Q: What does r2SCAN + T-matrix and Boltzmann transport give for N on O's site in bixbyite In2O3 (Ia-3) (charge -1, no free-carrier scattering, 1e20 defects/cm³) (remark: this method missed its lab check on dopants that give free carriers; the defect's scattering is probably a little low)?
A: The lattice thermal conductivity κ_L at 200 K is 22.8 W m⁻¹ K⁻¹, the lattice thermal conductivity κ_L at 400 K is 9.54 W m⁻¹ K⁻¹ and the lattice thermal conductivity κ_L at 600 K is 6.29 W m⁻¹ K⁻¹.

Task: estimate the r2SCAN result for N on O's site next to Si on La's site in hexagonal La2O3 (P-3m1) (charge 0, at a 4-fold site of O, C1 but nearly Cs symmetry, atom: the defect's Si, with 3 O, 1 N and 1 La as neighbours).
Answer: highest single-atom vibrational wavenumber with all other atoms frozen 620 cm⁻¹, Einstein wavenumber along the intermediate principal axis (all other atoms fixed) 592 cm⁻¹ and single-atom vibrational frequency in the softest direction with all other atoms frozen 534 cm⁻¹